Computed values

[r2SCAN] HfZrO4 [Pc], Y-N pair (Y_Zr–N_O), C1-symmetry defect of charge +1 at a 3-fold coordinated oxygen site, polar orthorhombic structure with alternating (001) layers of hafnium and zirconium: d(N–O) at the defect = 1.377 angstrom, net spin magnetic moment = 1 μB